When AlB2-type MnB2 is calculated with BEEF-vdW, the unit cell dimension a is 2.999 Å and the unit-cell parameter c is 2.979 Å. In the lab, MnB2 (P6/mmm) shows a = 3.007, c = 3.037 Å (AlB2 type).
When Sc3CrO6 [R-3] is calculated with vdW-DF2, the spin contribution to the Cr magnetic moment is 2.42 μ_B.